Calculated properties

Task: estimate the harmonic transition-state theory on rev-vdW-DF2 result for the reaction Ru(Me-amd)(CO)* → Ru(CO)* + Me-amd* on Al-terminated RuAl(100) (Me-amd: N,N'-dimethylacetamidinate) (remark: this method missed its lab check on barriers; a lower minimum than the products' lies just after the saddle).
Answer: log10(k$_{rev}$/s⁻¹) at 300 °C, per site at unit coverages 5.0

Q: What does HSE06 (partly with r2SCAN force constants) + T-matrix and Boltzmann transport give for Mg incorporated on the B sublattice in cubic boron monoarsenide (charge state -1, free-carrier scattering neglected, defect concentration 1 × 10²⁰ cm⁻³) (remark: the same calculation in r2SCAN missed its lab check on dopants that give free carriers)?
A: The κ$_{ph}$ at room temperature for a 20 nm phonon-boundary scattering length is 17.3 W/m·K, the κ$_{ph}$ at room temperature for a 100 nm phonon-boundary scattering length is 41.6 W/m·K and the κ$_{ph}$ at room temperature for a 1000 nm phonon-boundary scattering length is 75.1 W/m·K.

Q: What does LAK on r2SCAN geometries give for a Ga atom (bonded to 4 O at 1.80 to 1.86 Å) in a-In–Ga–Zn–O with cation ratio In:Ga:Zn = 1:1:2 (undefected host, quenched structure no. 5) (remark: such values missed their lab check; a learned potential made the glass)?
A: The ⁷¹Ga NMR quadrupolar coupling parameter C_Q is -13.1 MHz.

Task: estimate the r2SCAN meta-GGA result for the 24 In atoms in InGaZnO$_4$ quenched into the amorphous state at 3 K ps⁻¹ (undefected host, quenched structure no. 8) (remark: such values missed their lab check, which had only other elements; a learned potential made the glass).
Answer: absolute indium-115 quadrupolar coupling C_Q averaged over all indium atoms 227 MHz, magnitude of the ¹¹⁵In quadrupole coupling constant C_Q averaged over the 9 atoms with 5 O nearest neighbors 229 MHz and magnitude of the ¹¹⁵In quadrupole coupling constant C_Q averaged over the 15 atoms with 6 O nearest neighbors 226 MHz

Q: What does ωB97M-V/SMD//B3LYP-D4 give for the aqueous cleavage of the Si-B bond of Si(OH)3-BH3⁻ (a cluster model of boron-doped silicon) by HF2⁻ (extra explicit H2O: 3, etchant: 1 mol/L, pathway: direct, no adduct) (remark: this method missed its lab check; continuum solvation is poor at so high a charge)?
A: The ΔE$_{el}$(separated reactants → reactant complex) is -47.9 kJ/mol, the electronic energy of the first transition state relative to the separated reactants (H transfer) is 35.2 kJ/mol, the electronic energy of the intermediate relative to the separated reactants (with the bond whole) is -17.7 kJ/mol, the electronic energy of the second transition state relative to the separated reactants (Si-F forms and Si-B breaks) is 3.0 kJ/mol and the electronic energy of the product complex relative to the isolated reactants is -156.9 kJ/mol.

Task: estimate the PBEsol ΔSCF on r2SCAN+rVV10 geometries result for a C atom (in C3H7Cl2Si; bonded to 2 H, C and Si) of reacted Si(nPr)Cl3 (split into C3H7Cl2Si (on O and Zr) and Cl (on Zr)) on hydroxylated monoclinic ZrO2(-111), with 4.5 bridging OH per nm² (coverage 0.75 per nm²) (remark: its lab check passed, but had no case like this; other products may be lower).
Answer: C 1s binding energy (referenced to the vacuum level of the adsorbate-free surface, calibrated to one measured line) 288.65 eV

Q: What does B3LYP-D4/C-PCM with no outer waters give for the aqueous species MoCl$_5$(H$_2$O)⁻ (geometry: octahedral, multiplicity: 3)?
A: The internuclear distance between the most positively charged H and the O bonded to it is 0.973 Å, the zero-point energy is 80.3 kJ/mol and the coordination number of molybdenum is 6.

Task: estimate the harmonic transition-state theory on r2SCAN+rVV10//rev-vdW-DF2 result for the reaction RuCp(CO)* → Ru(CO)* + (Cp)* on Ru(10-15) (remark: the same calculation in rev-vdW-DF2 missed its lab check on barriers).
Answer: log10(k$_1$/s⁻¹), forward step, T = 200 °C 4.9, log10(k$_1$/s⁻¹), forward step, T = 300 °C 6.4, log10(k$_1$/s⁻¹), forward step, T = 400 °C 7.5 and log10(k$_{rev}$/s⁻¹) at 300 °C, per site at unit coverages 7.6

Q: What does RPBE//rev-vdW-DF2 give for SiCl$_2$SiCl$_3$ adsorbed on C49 TiSi$_2$(021) with Si termination (a < c < b setting) (remark: the same calculation in rev-vdW-DF2 missed its lab check)?
A: The formation energy (gas-phase references: HCl, SiH$_4$, H$_2$) is -3.23 eV.

Task: estimate the transition-state theory on optB88-vdW//r2SCAN+rVV10 result for (cyclopentadienyl)trimethoxohafnium adsorbed on a-SiO$_2$ slab with 4.1 surface OH per nm² (1.45 nm² of surface per supercell) (remark: not checked against measurements; one patch of a glass that a learned potential made; the slab has a lower form).
Answer: activation energy of non-dissociative desorption at 250 °C (Arrhenius) 1.57 eV, log10 of the rate constant for non-dissociative desorption in s⁻¹ at 150 °C 3.4, log10 of the rate constant for non-dissociative desorption in s⁻¹ at 250 °C 7.0, log10 of the rate constant for non-dissociative desorption in s⁻¹ at 350 °C 9.4 and log10 of the rate constant for non-dissociative desorption in s⁻¹ at 450 °C 11.1

Task: estimate the r2SCAN + transition-state theory with a kT/h prefactor result for an O vacancy adjacent to the Si(001)/SiO$_2$ interface in model 2 (5.0 Å into the amorphous SiO2 from interface 1, total charge 0, reaction: Si-Si + H2O → Si-OH + H-Si) (remark: one path at one site in one model; may include a change elsewhere in the stack; not checked against measurements).
Answer: log10 of the forward rate constant (s⁻¹) from the ZPE-corrected barrier at 125 °C -3.3, log10 of the forward rate constant (s⁻¹) from the ZPE-corrected barrier at 400 °C 3.6, log10(k$_{reverse}$ [s⁻¹]) at 125 °C, incl. ZPE -25.1 and log10(k$_{reverse}$ [s⁻¹]) at 400 °C, incl. ZPE -9.3

Task: estimate the r2SCAN with semicore states result for a Ga atom (bonded to 5 O at 1.83 to 2.22 Å) in Ga$_2$O$_3$ in the amorphous phase (undefected host, quenched structure no. 2) (remark: such values missed their lab check; a learned potential made the glass).
Answer: ⁷¹Ga NMR quadrupolar coupling parameter C_Q 16.0 MHz

Q: What does CCSD(T)//ωB97X-D3(BJ) give for the gas-phase dissociative ionization e⁻ + GeH2(iBu) → GeH(iBu) + H⁺ + 2 e⁻ (remark: not checked against measurements)?
A: The thermochemical onset at 0 K is 15.99 eV.

Task: estimate the HSE06 hybrid DFT result for Pt on Ga's site in zinc-blende GaAs in F-43m (net spin 0 μB at charge -1 and 1 μB at charge -2) (remark: the spin is unsure; a lower electronic state was found; such energies were too low in their lab check).
Answer: E$_{abs}$ for electron photoemission to the conduction band from q = -2 (vertical) 0.42 eV and vertical emission energy for radiative capture of a hole by the defect in charge state -2 0.93 eV

Task: estimate the harmonic transition-state theory on r2SCAN+rVV10//rev-vdW-DF2 result for the dissociation of adsorbed Rh(C$_2$H$_5$)F$_3$ into adsorbed Rh(C$_2$H$_5$)F$_2$ and F on the Al/Rh-terminated RhAl(110) surface (remark: the same calculation in rev-vdW-DF2 missed its lab check on barriers).
Answer: log10(k$_1$/s⁻¹), forward step, T = 200 °C 9.4, log10(k$_1$/s⁻¹), forward step, T = 300 °C 10.2, log10(k$_1$/s⁻¹), forward step, T = 400 °C 10.8 and log10(k$_{rev}$/s⁻¹) at 300 °C, per site at unit coverages 7.9

Q: What does PBE0-D3(BJ)//ωB97X-D3(BJ) give for the gas-phase dissociation Zr(NHMe)4 → Zr(NHMe)3 + NHMe (remark: not checked against measurements)?
A: The bond strength (BDE, 0 K) is 3.75 eV.

Task: estimate the r2SCAN meta-GGA result for a Ge dangling bond (backed by two Ge and one Si) near the interface of SiO2 on relaxed Si0.25Ge0.75(001) (0.5 Å into the Si0.25Ge0.75 from interface 2) (remark: one site in one model; one charge is only metastable; the same calculation in HSE06 failed its lab check on Si and SiC).
Answer: thermodynamic charge-state transition energy (+1/0) from the valence band top of Si$_{0.25}$Ge$_{0.75}$ -0.72 eV and thermodynamic charge-state transition energy (0/-1) from the valence band top of Si$_{0.25}$Ge$_{0.75}$ -0.20 eV

Task: estimate the rev-vdW-DF2 result for Ru(dmbd)(CO) adsorbed on Ru/Si-terminated CsCl-type RuSi(110) (dmbd: 2,3-dimethylbutadiene) (remark: this method missed its lab check).
Answer: ΔE$_f$ [Ru(s), CH$_4$(g), H$_2$O(g), H$_2$(g) reference] 5.86 eV

Q: What does rev-vdW-DF2//PBE0-D3(BJ) give for the gas-phase reaction SiCl(CH3)3 → SiCl(CH3)2 + CH3 (remark: not checked against measurements)?
A: The ΔH_298K of reaction is 369.8 kJ/mol.

Q: What does optB88-vdW//rev-vdW-DF2 give for the CH$_2$CHCCHCHCHC + O → CHCHCCHCHCHC + OH reaction with all species adsorbed on Rh(111) (remark: not checked against measurements)?
A: The reaction energy at infinite separation of the adsorbed species is 0.22 eV.

Task: estimate the DFT (PBEsol) result for the band of the antisymmetric C-H stretch of CH3 bonded to N (one mode per cell) at the reacting site after the step Si-H* + Hf(NEtMe)4 → Si-NEtMe* + HfH(NEtMe)3 on Si(100)-(2×1), with one H on each dimer atom (1.2 nm² cell) (remark: not checked against measurements; the product may have lower forms).
Answer: integrated IR absorption intensity per cell, polarised along the surface normal 4.4 km/mol

Q: What does HSE06 ΔSCF on r2SCAN+rVV10 geometries give for a W atom (bonded to 2 O and 2 Cl) of gaseous dichlorodioxotungsten (WO2Cl2) (free gas-phase molecule) (remark: its lab check passed, but lacked some of these elements; its calibration, in a metal, may not carry over; less sure for a transition metal in a compound)?
A: The W 4f7/2 binding energy (referenced to the vacuum level, calibrated to one measured line) is 42.83 eV.

Task: estimate the harmonic transition-state theory on optB88-vdW//rev-vdW-DF2 result for CH$_3$C(O)$_2$CC(C)O* → CH$_3$C(O)O* + CC(C)O* on Mo(110) (remark: the same calculation in rev-vdW-DF2 missed its lab check on barriers).
Answer: log10(k$_1$/s⁻¹), forward step, T = 200 °C 7.2, log10(k$_1$/s⁻¹), forward step, T = 300 °C 8.3, log10(k$_1$/s⁻¹), forward step, T = 400 °C 9.0 and log10(k$_{rev}$/s⁻¹) at 300 °C, per site at unit coverages 7.0

Q: What does B3LYP-D4/C-PCM with no outer waters give for [Sb(C$_2$H$_4$NO$_2$)(OH)$_2$(H$_2$O)] dissolved in water (roughly square pyramidal, singlet, ligand bound by 1 amine N and 1 carboxyl O; ligand, in any protonation state: glycinate)?
A: The largest harmonic wavenumber is 3840 cm-1.

Q: What does HSE06-D3(BJ)//r2SCAN+rVV10 give for the ligand transfer F* + SiHCl(CH3)2 → Cl* + SiHF(CH3)2, which hands Cl to a top Ga atom (originally bonded to 5 F) on (01$\bar{1}$2) GaF$_3$ at the fivefold site (periodic surface cell, 2.01 nm² in area) (remark: r2SCAN+rVV10 missed its lab check on barriers; the ligand ends on another atom)?
A: The overall barrier including desorption (largest rise from any state to a later one) is 0.63 eV.

Q: What does HSE06-D3(BJ)//r2SCAN+rVV10 give for the reaction RuO4 → RuO4* (in which the surface's Si-N bond parts) at a full inhibitor layer of butyltrihydroxysilane (bound by Si(nBu)(OH)3 + NH2* → SiC4H11O3* + NH3; 3.4 per nm²) on NH$_2$/NH-terminated amorphous Si$_3$N$_4$ (4.3 NH$_2$/nm², 4.3 NH/nm²) (1.16 nm² of surface per supercell) (remark: not checked against measurements; a structure isn't fully relaxed; from a constrained structure, not a true saddle; its edge-sharing tetrahedra may be unusually reactive; its electronic state is in doubt; one patch of a glass that a learned potential made; the slab has a lower form)?
A: The ΔE$_{TS}$ (vs. separated reactants) is 2.23 eV, the transition-state energy relative to the adsorbed state is 2.64 eV and the TS energy on the inhibited surface relative to that on the uninhibited surface, each at its best site is 1.68 eV.

Q: What does r2SCAN meta-GGA give for an O atom (bonded to 1 In and 3 Zn; 2.98 Å from the defect) at an O vacancy (charge 0; the missing O was bonded to 2 In and 2 Zn; nearest metals In at 2.0 Å, Zn at 2.0 Å, Zn at 2.1 Å, In at 2.4 Å and Zn at 3.4 Å) in amorphous In-Zn mixed oxide with a molar In-to-Zn ratio of 1:2 (remark: not checked against measurements; a learned potential made the glass; it may ionize in a larger cell; with the core hole its sign may differ)?
A: The initial-state O 1s binding energy relative to the average for oxygen in the defect-free film is 0.12 eV and the initial-state O 1s core-level binding energy shift relative to the same atom in the defect-free structure is 0.34 eV.

Task: estimate the transition-state theory on PBEsol with r2SCAN+rVV10's prefactor result for a single Cu adatom at an A step (with a square microfacet) of Al(111) (remark: the same calculation in r2SCAN+rVV10 missed its lab check on barriers; only a scale, as the barrier is under 3 kT).
Answer: terrace hopping rate per path at 25 °C 6.7e+11 s⁻¹, terrace hopping rate per path at 100 °C 8.7e+11 s⁻¹, terrace hopping rate per path at 250 °C 1.2e+12 s⁻¹ and terrace hopping rate per path at 400 °C 1.4e+12 s⁻¹

Task: estimate the r2SCAN+rVV10 result for polar orthorhombic (Pca21) Hf0.5Zr0.5O2 with Ga on 6.25% of the cation sites and compensating vacancies on 1.56% of the O sites ((111) film at +2% biaxial strain, one quasi-random Hf15Zr15Ga2O63 cell).
Answer: mass density 7.920 g/cm^3 and effective polar phonon frequency ω$_{eff}$ 275 cm-1

Q: What does r2SCAN-D4//ωB97X-D3(BJ) give for gaseous Zn(NEt2) (name: (diethylamido)zinc) (remark: not checked against measurements)?
A: The vertical IE is 7.17 eV, the EA (vertical) is 0.98 eV, the adiabatic electron affinity is 1.26 eV and the vertical electron detachment energy of the anion is 1.60 eV.

Task: estimate the harmonic transition-state theory on rev-vdW-DF2 result for the reaction cyclo[CH2CH2CH2CH2CH2CH2]* → cyclo[CH2CH2CH2CH2CH2CH]* + H* on Si-terminated hexagonal MoSi2(10-11) (remark: this method missed its lab check on barriers).
Answer: log10(k$_1$/s⁻¹), forward step, T = 200 °C -2.5, log10(k$_1$/s⁻¹), forward step, T = 300 °C 0.1, log10(k$_1$/s⁻¹), forward step, T = 400 °C 1.9, log10(k$_{rev}$/s⁻¹) at 300 °C, per site at unit coverages -2.0 and log10 of the fraction of gas-phase collisions with the surface that lead to reaction at 300 °C -11.3

Task: estimate the B2GP-PLYP-D3(BJ)//ωB97X-D3(BJ) result for the gas-phase dissociation InMe(NMe3) → In(NMe3) + CH3 (remark: not checked against measurements).
Answer: bond strength (BDE, 0 K) 2.23 eV